{"compound": "barium yttrium sulfide Ba2YS3", "system": "slab model of the (010) surface, ca. 13 Å thick, in the ordered crystal's own setting, outermost S sites occupied by O", "method": "HSE06", "electronic density of states near the Fermi level (within about 0.2 eV) [states/eV per atom]": 0.460}
{"compound": "Ca3Ag2Zn intermetallic", "space_group": "P4/mmm, #123", "system": "(110) face, 10.2 Å thick film", "method": "LDA", "electronic density of states near the Fermi level (within about 0.2 eV) [states/eV per atom]": 0.832}
{"compound": "CoGa2", "space_group": "I4/mmm", "system": "(100) surface, 7.9 Å film", "method": "HSE06", "electronic density of states near the Fermi level (within about 0.2 eV) [states/eV per atom]": 0.487}
{"compound": "scandium zirconium nitride ScZrN2", "space_group": "P4/mmm, #123", "system": "(110) face, 4.5 Å thick film", "method": "LDA", "electronic density of states near the Fermi level (within about 0.2 eV) [states/eV per atom]": 0.336}
{"compound": "rhodium silicide Rh3Si", "space_group": "I4/mcm, #140", "method": "MS1", "electronic density of states near the Fermi level (within about 0.2 eV) [states/eV per atom]": 0.756}
{"compound": "LaRu2NiGa4 intermetallic", "space_group": "R-3m, #166", "method": "r²SCAN", "electronic density of states near the Fermi level (within about 0.2 eV) [states/eV per atom]": 0.547}
{"compound": "tungsten aluminum selenide W4AlSe8", "space_group": "F-43m, #216", "system": "(001) face, 15.2 Å thick film", "method": "GGA-PBEsol", "electronic density of states near the Fermi level (within about 0.2 eV) [states/eV per atom]": 0.536}
{"compound": "MoNi8 intermetallic", "space_group": "I4/mmm, #139", "system": "(100) face, 3.7 Å thick film", "method": "HISS", "electronic density of states near the Fermi level (within about 0.2 eV) [states/eV per atom]": 0.211, "spin polarisation near the Fermi level [%]": 20.37, "largest local spin magnetic moment μ_spin [μB]": 0.849}
{"compound": "Y3AgZn2 intermetallic", "space_group": "P4/mmm, #123", "system": "(110) face, 10.0 Å thick film", "method": "r²SCAN+D3(BJ)", "electronic density of states near the Fermi level (within about 0.2 eV) [states/eV per atom]": 0.867}
{"compound": "CoPtCu intermetallic", "space_group": "P4mm, #99", "method": "WC", "electronic density of states near the Fermi level (within about 0.2 eV) [states/eV per atom]": 0.835, "spin polarisation near the Fermi level [%]": -47.64, "largest local spin magnetic moment μ_spin [μB]": 1.809}
{"compound": "Sc3AgIn2", "space_group": "P4/mmm", "system": "(110) surface, 7.1 Å film", "method": "HSE06", "remark": "doubtful", "electronic density of states near the Fermi level (within about 0.2 eV) [states/eV per atom]": 0.574}
{"compound": "BaCaPt intermetallic", "space_group": "P4/nmm, #129", "method": "WC", "remark": "doubtful", "electronic density of states near the Fermi level (within about 0.2 eV) [states/eV per atom]": 0.520}
{"compound": "Nb4V2Mo3 intermetallic", "space_group": "P-3m1, #164", "system": "(11-20) face, 6.7 Å thick film", "method": "vdW-DF-cx", "remark": "doubtful", "electronic density of states near the Fermi level (within about 0.2 eV) [states/eV per atom]": 1.321}
{"compound": "lanthanum copper oxide La2Cu2O5", "space_group": "Pbam, #55", "system": "(100) face, 10.8 Å thick film", "method": "r²SCAN+SOC", "electronic density of states near the Fermi level (within about 0.2 eV) [states/eV per atom]": 0.358}
{"compound": "Ag2AsSe3", "space_group": "Imm2", "system": "(010) surface, 6.0 Å film", "method": "HSE06", "remark": "doubtful", "electronic density of states near the Fermi level (within about 0.2 eV) [states/eV per atom]": 0.096}
{"compound": "Gd2Au2Sn intermetallic", "space_group": "P4/mbm, #127", "system": "(100) face, 3.9 Å thick film", "method": "LDA+U", "remark": "doubtful", "electronic density of states near the Fermi level (within about 0.2 eV) [states/eV per atom]": 0.796}
{"compound": "Np", "space_group": "P4/nmm", "system": "(100) surface, 4.6 Å film", "method": "GGA-PBEsol", "electronic density of states near the Fermi level (within about 0.2 eV) [states/eV per atom]": 3.812}
{"compound": "Ti6In2N", "system": "(111) film, about 10 Å thick (on the ordered crystal's own axes), with Fe for the outermost In", "method": "r²SCAN", "remark": "doubtful", "electronic density of states near the Fermi level (within about 0.2 eV) [states/eV per atom]": 0.819, "largest local spin magnetic moment μ_spin [μB]": 2.604}
{"compound": "Sr4ZnIn intermetallic", "space_group": "P4/mmm, #123", "system": "(110) face, 5.6 Å thick film", "method": "GGA-PBEsol", "electronic density of states near the Fermi level (within about 0.2 eV) [states/eV per atom]": 0.968}
{"compound": "HfCrAl4 intermetallic", "space_group": "Pmma, #51", "system": "(001) face, 13.1 Å thick film", "method": "r²SCAN", "electronic density of states near the Fermi level (within about 0.2 eV) [states/eV per atom]": 0.426, "spin polarisation near the Fermi level [%]": -7.62, "largest local spin magnetic moment μ_spin [μB]": 3.437}
{"compound": "Co2PtNi3", "space_group": "R-3m", "system": "(0001) surface, 18.5 Å film", "method": "GGA-PBEsol", "electronic density of states near the Fermi level (within about 0.2 eV) [states/eV per atom]": 1.232, "spin polarisation near the Fermi level [%]": -68.64, "largest local spin magnetic moment μ_spin [μB]": 1.891}
{"compound": "Sc3HfCu2 intermetallic", "space_group": "P4mm, #99", "system": "(110) face, 9.0 Å thick film", "method": "HSE06", "electronic density of states near the Fermi level (within about 0.2 eV) [states/eV per atom]": 0.601, "spin polarisation near the Fermi level [%]": 13.20, "largest local spin magnetic moment μ_spin [μB]": 0.262}
{"compound": "Hf2Si", "space_group": "I4/mcm", "system": "(100) surface, 9.8 Å film", "method": "HSE06", "electronic density of states near the Fermi level (within about 0.2 eV) [states/eV per atom]": 0.482}
{"compound": "lanthanum bismuth selenide La3Bi2Se", "space_group": "P-3m1, #164", "system": "(10-10) face, 7.8 Å thick film", "method": "r²SCAN", "electronic density of states near the Fermi level (within about 0.2 eV) [states/eV per atom]": 0.687}